When SiMe3Cl adsorbed on bare InP(110) (coverage 0.68 per nm², intact) is calculated with ωB97M-V//r²SCAN+rVV10 (remark: the same calculation in r2SCAN+rVV10 missed its lab check), the electronic adsorption energy ΔE<sub>ads</sub>, exothermic negative is -0.77 eV.

We ran ωB97M-V//r²SCAN+rVV10 on XeF<sub>2</sub>/a-InGaZnO<sub>4</sub> with 6.9 surface OH groups per nm² (coverage 0.86 per nm², intact) (remark: not checked against measurements; one small patch, and a learned potential made the glass; the surface is metastable, as it has a lower form; at best metastable, as a reacted form is lower in r2SCAN+rVV10) and found that its electronic adsorption energy ΔE<sub>ads</sub>, exothermic negative is -0.75 eV.

We ran ωB97M-V//r²SCAN+rVV10 on Zr(NMe2)4 adsorbed on bare monoclinic ZrO2(-111) (coverage 0.75 per nm², intact) (remark: not checked against measurements; at best metastable, as a reacted form is lower in r2SCAN+rVV10) and found that its electronic adsorption energy ΔE<sub>ads</sub>, exothermic negative is -4.07 eV.

When SiH2(NHtBu)2 adsorbed on bare Ir(111) (coverage 0.63 per nm², intact) is calculated with vdW-DF2 (remark: the same calculation in r2SCAN+rVV10 missed its lab check; at best metastable, as a reacted form is lower in r2SCAN+rVV10), the electronic adsorption energy ΔE<sub>ads</sub>, exothermic negative is -1.11 eV.

When HfI4 adsorbed on bare Co(0001) (coverage 1.19 per nm², intact) is calculated with r²SCAN+rVV10 (remark: this method missed its lab check), the electronic adsorption energy ΔE<sub>ads</sub>, exothermic negative is -4.35 eV.

We ran r²SCAN+rVV10 on RuCp2 adsorbed on hydroxylated wurtzite ZnO(0001), with 5.6 bridging OH per nm² (coverage 0.92 per nm², intact) (remark: not checked against measurements; the slab has an unscreened polarization field) and found that its electronic adsorption energy ΔE<sub>ads</sub>, exothermic negative is -0.78 eV.

We ran RPBE-D3//r²SCAN+rVV10 on Si<sub>2</sub>Cl<sub>6</sub> adsorbate on a dried a-SiO<sub>2</sub> slab with strained, exposed Si and 1.4 free OH groups/nm² (coverage 0.69 per nm², intact) (remark: the same calculation in r2SCAN+rVV10 missed its lab check; one small patch, and a learned potential made the glass; the surface is metastable, as it has a lower form; at best metastable, as a reacted form is lower in r2SCAN+rVV10) and found that its electronic adsorption energy ΔE<sub>ads</sub>, exothermic negative is -0.67 eV.

We ran optB88-vdW//rev-vdW-DF2 on Ni/Si-terminated NiSi(111) with adsorbed N<sub>2</sub> (remark: the same calculation in rev-vdW-DF2 missed its lab check) and found that its adsorbate binding energy (negative = attractive) is -0.25 eV and its E<sub>f</sub> (vs. NH<sub>3</sub>(g), H<sub>2</sub>(g)) is 1.30 eV.

When benzene adsorbed on bare cubic TaN(100), distorted (coverage 0.65 per nm², intact) is calculated with r²SCAN+rVV10 (remark: this method missed its lab check; the thin slab distorts; the surface is metastable, as it has a lower form), the electronic adsorption energy ΔE<sub>ads</sub>, exothermic negative is -1.95 eV.

We ran RPBE-D3//r²SCAN+rVV10 on tBuCOOH adsorbed on hydroxylated α-Al2O3(0001), with 15.3 bridging OH per nm² (coverage 0.73 per nm², intact) (remark: not checked against measurements) and found that its electronic adsorption energy ΔE<sub>ads</sub>, exothermic negative is -1.02 eV.

We ran rev-vdW-DF2 on EtOH adsorbed on bare Cu(111) (coverage 1.14 per nm², intact) (remark: the same calculation in r2SCAN+rVV10 missed its lab check) and found that its electronic adsorption energy ΔE<sub>ads</sub>, exothermic negative is -0.48 eV.

When SiCl3F adsorbed on Si-terminated tetragonal MoSi2(112) is calculated with rev-vdW-DF2 (remark: this method missed its lab check), the adsorbate binding energy (negative = attractive) is -0.39 eV and the formation energy (gas-phase reference states: HF, SiH<sub>4</sub>, HCl, H<sub>2</sub>) is -4.02 eV.

We ran optB88-vdW//rev-vdW-DF2 on C<sub>2</sub>H<sub>4</sub> on CsCl-type RuSi(110) terminated by both Ru and Si (remark: the same calculation in rev-vdW-DF2 missed its lab check) and found that its adsorbate binding energy (negative = attractive) is -0.92 eV and its E<sub>f</sub> (vs. CH<sub>4</sub>(g), H<sub>2</sub>(g)) is 1.39 eV.

We ran RPBE//rev-vdW-DF2 on H<sub>2</sub> on Ru(0001) in the presence of preadsorbed acac (2.5 ligands/nm²) (1.59 nm² cell, acac: acetylacetonate) (remark: the same calculation in rev-vdW-DF2 missed its lab check on clean surfaces) and found that its adsorbate binding energy (negative = attractive) is -0.47 eV.

We ran optB88-vdW//rev-vdW-DF2 on SiH<sub>2</sub>Cl<sub>2</sub> adsorbed on the Si-terminated C54-TiSi<sub>2</sub>(111) surface precovered with 8.8 Si atoms/nm² (1.36 nm² cell) (remark: the same calculation in rev-vdW-DF2 missed its lab check on clean surfaces) and found that its adsorbate binding energy (negative = attractive) is -0.45 eV.

We ran rev-vdW-DF2 on HF on the Si-terminated (10-12) surface of TaSi<sub>2</sub> (remark: this method missed its lab check) and found that its adsorbate binding energy (negative = attractive) is -0.22 eV.

When HfCl4 adsorbed on Si-terminated HfSi(210) (axes b < c < a) is calculated with rev-vdW-DF2 (remark: this method missed its lab check), the adsorbate binding energy (negative = attractive) is -2.69 eV and the formation energy (reference species: Hf(s), HCl(g), H<sub>2</sub>(g)) is -8.25 eV.

When tBuOH adsorbed on TiN(111), with a full layer of NH in the places of the next N (coverage 1.08 per nm², intact) is calculated with vdW-DF2 (remark: not checked against measurements; an idealized termination), the electronic adsorption energy ΔE<sub>ads</sub>, exothermic negative is -0.43 eV.

We ran RPBE on NH<sub>3</sub> on an otherwise clean Au(111) surface (coverage 0.86 per nm², intact) (remark: the same calculation in r2SCAN+rVV10 missed its lab check; the real surface's reconstruction is left out) and found that its electronic adsorption energy ΔE<sub>ads</sub>, exothermic negative is -0.18 eV.

When HBr adsorbed on Mo/N-terminated β-Mo2N(001) is calculated with RPBE//rev-vdW-DF2 (remark: the same calculation in rev-vdW-DF2 missed its lab check; some starts fell apart, so it may be short-lived), the adsorbate binding energy (negative = attractive) is -0.05 eV.

When PH<sub>3</sub> on an otherwise clean Pd(111) surface (coverage 0.95 per nm², intact) is calculated with RPBE (remark: the same calculation in r2SCAN+rVV10 missed its lab check), the electronic adsorption energy ΔE<sub>ads</sub>, exothermic negative is -1.04 eV.

When CH3C(CH2)OH adsorbed on Rh(211) is calculated with optB88-vdW//rev-vdW-DF2 (remark: the same calculation in rev-vdW-DF2 missed its lab check), the adsorbate binding energy (negative = attractive) is -1.79 eV and the ΔE<sub>form</sub> with CH<sub>4</sub>, H<sub>2</sub>O and H<sub>2</sub> gases as the energy reference is 1.52 eV.

When H<sub>2</sub>S on GaN(0001) with 0.75 F per top Ga atom (coverage 0.95 per nm², intact) is calculated with HSE06-D3//r²SCAN+rVV10 (remark: not checked against measurements; the slab has an unscreened polarization field; a bond of the surface opens), the electronic adsorption energy ΔE<sub>ads</sub>, exothermic negative is -1.68 eV.

We ran r²SCAN+rVV10//rev-vdW-DF2 on cyclo[C(CHCH3)CHCHCHCH] adsorbed on Al-terminated RuAl(100) precovered with 7.4 Al per nm² (1.07 nm² cell) (remark: the same calculation in rev-vdW-DF2 missed its lab check on clean surfaces; an adsorbed state may be short-lived) and found that its adsorbate binding energy (negative = attractive) is -2.24 eV and its weakening of adsorption relative to the clean surface (positive if weaker) is 0.39 eV.